* rhombohedral barium titanium oxide, uniaxially strained by -2.4% along [1-100]: ωB97X theoretical band gap 8.7 eV; vs expt.: unstrained BaTiO3 (perovskite, P4mm): band gap 3.3 eV (approximate)
* Ca3CdO4 (space group Pm-3m): r2SCAN meta-GGA volume 14 Å³/atom
* W3Nb2TaC3 (space group No. 156): GGA-PBEsol density of states within about 0.2 eV of the Fermi level 0.351 states/eV per atom, shear modulus (Hill average) 164.5 GPa, Young's modulus (Hill average) 414.5 GPa, elastic constant C11 526.2 GPa, elastic constant C12 139.7 GPa, elastic constant C13 182.9 GPa
* AgAuPdLa (space group No. 160): r2SCAN meta-GGA phonon-limited resistivity at 300 K 24 μΩ cm
* Y4Te3Se4 (space group C2/m): r2SCAN meta-GGA theoretical band gap 1.7 eV
* HfTiGe2O8 (space group Cm): HSE03 volume 12 Å³/atom
* CdPbSSe (space group No. 186): HISS volume 32 Å³/atom
* SnSi2O6 (space group C2): r2SCAN+D3(BJ)-ATM theoretical band gap 4.1 eV
* Mg2Zn (space group No. 140): GGA-PBEsol density of states within about 0.2 eV of the Fermi level 0.381 states/eV per atom
* Cr2IrAu5 (space group I4/mmm): PBEsol+SOC density of states within about 0.2 eV of the Fermi level 0.663 states/eV per atom, largest spin moment on one atom 3.445 μB, largest orbital moment on one atom, in size 0.164 μB
* Al3GaIn4P8 (space group No. 119): PET-MAD-S 1.6+D3(BJ) (machine-learned potential) shear modulus (Hill average) 37.58 GPa, Young's modulus (Hill average) 96.44 GPa, elastic constant C11 132.9 GPa, elastic constant C12 31.92 GPa, elastic constant C13 57.86 GPa, elastic constant C33 106.5 GPa
* AlIn2Y2N5 (space group No. 166), strained +3% in shear between [0001] and [11-20]: HSE06 hybrid DFT theoretical band gap 2.4 eV